DFT results

Sc-Be compound ScBe<sub>2</sub> (P6/mmm, No. 191); DFT (r2SCAN); total magnetic moment per atom 0.00 μ_B/atom
Y<sub>4</sub>GaSe<sub>3</sub> (yttrium gallium selenide) (I4/mmm, No. 139); DFT (r2SCAN); volume per atom 24.5 Å³/atom
FeAlN<sub>2</sub> (iron aluminum nitride) (P-4m2, No. 115); DFT (r2SCAN); mass per unit volume 4.28 g cm⁻³; ΔE vs. competing phases 40 meV per atom; cohesive energy E<sub>c</sub> 5.31 eV per atom
TlSrMg3V3O12 (C2/c); DFT (r2SCAN); mass per unit volume 4.63 g cm⁻³; ΔE vs. competing phases 3 meV per atom; cohesive energy E<sub>c</sub> 5.61 eV per atom
Sc-Ta-Mn-Co compound ScTaMn<sub>3</sub>Co (P2<sub>1</sub>3, No. 198); r²SCAN, quasi-harmonic to first order; r2SCAN-calculated average linear thermal expansivity at T = 300 K 10.5 ppm/°C; linear thermal expansivity α averaged from 300 K to 1000 K using the r2SCAN meta-GGA 11.1 ppm/°C; thermodynamic Gruneisen parameter γ<sub>th</sub> at T = 300 K from the r2SCAN meta-GGA 1.26; thermal pressure coefficient αK_T at 300 K calculated with r²SCAN 3.27 MPa/K
CdGa<sub>2</sub>SiP<sub>4</sub> (I-42m, No. 121), temperature: 300; Boltzmann equation in PET-MAD, on a structure that the potential relaxed and DFT didn't; fractional contribution of the wave-like channel to κ<sub>ph</sub> at T = 300 K from the BTE using a machine-learning potential (MLP) 0.37 %; MLIP-BTE ratio of four-phonon to total scattering for heat-conducting modes at T = 300 K 11.1 %; κ-weighted median phonon MFP (MLIP, BTE, 300 K) 362.0 nm; κ<sub>ph</sub>(300 K) along a from Boltzmann transport with a machine-learned force field 19.83 W/m-K; κ<sub>L</sub> along b at 300 K (BTE, MLIP) 19.83 W/m-K; κ<sub>ph</sub> ∥ c (300 K, BTE, ML potential) 17.13 W/m-K
MgBe2O3 (Cmc21); hybrid DFT (HSE06); formation energy per atom -2.79 eV per atom
AlN (P63mc); DFT (r2SCAN); high-frequency relative permittivity 3.65; lowest zone-centre optical mode frequency -65 cm^-1; highest Γ-point phonon frequency including LO–TO splitting 925 cm^-1 [expt.: AlN (zinc blende, F-43m): electronic permittivity = 4.2]
AlTi4Si2N8 (R-3m); DFT (r2SCAN); formation energy per atom -1.58 eV per atom
MnGeO4 (Pmn21); HSEsol; formation energy per atom -1.79 eV per atom
In<sub>16</sub>O<sub>17</sub> (indium oxide) (Amm2, No. 38); DFT (r2SCAN); Λ at κ<sub>cum</sub>/κ<sub>L</sub> = 0.5 (r2SCAN phonon BTE, 300 K) 58.7 nm; isotropic average of the lattice thermal conductivity tensor at 300 K without isotopic disorder (phonon Boltzmann equation, r2SCAN meta-GGA) 13.23 W/m-K; four-phonon scattering rate of heat-carrying phonons normalized to their total rate at 300 K (Boltzmann equation, r2SCAN functional) 5.8 %
Cu-Zn-Ga compound Cu<sub>3</sub>Zn<sub>2</sub>Ga (P2/c, No. 13); DFT (r2SCAN); total magnetic moment per atom 0.00 μ_B/atom
Ca2Mo2C3 (C2/m); DFT (PBEsol); calculated bandgap energy 0.00 eV
Y<sub>2</sub>Ta<sub>3</sub>Ge<sub>4</sub> (yttrium tantalum germanide) (P2<sub>1</sub>/c, No. 14); linear response in r²SCAN; λ<sub>ep</sub> 0.33
gallium(II) oxide (Pbca, No. 61); DFT (r2SCAN); mass per unit volume 4.97 g cm⁻³; ΔE vs. competing phases -30 meV per atom; cohesive energy E<sub>c</sub> 4.61 eV per atom
InAl<sub>2</sub>Sb<sub>3</sub> (indium aluminum antimonide) (P3m1, No. 156), carriers: holes; PBEsol, with HSE06's band energies; hole mobility along the highest-mobility axis (full matrix elements) 1200 cm²/(V s); hole mobility perpendicular to the c axis in a tetragonal, trigonal or hexagonal crystal 1200 cm²/(V s); μ<sub>h</sub> along c (tetragonal, trigonal or hexagonal) 200 cm²/(V s); weighted hole mobility μ(m*<sub>DOS</sub>/m<sub>e</sub>)^(3/2) 140 cm²/(V s); τ<sub>m</sub> (holes) 120 fs; abs(S) at n<sub>h</sub> = 10¹⁸ cm⁻³ (same model) 290 μV/K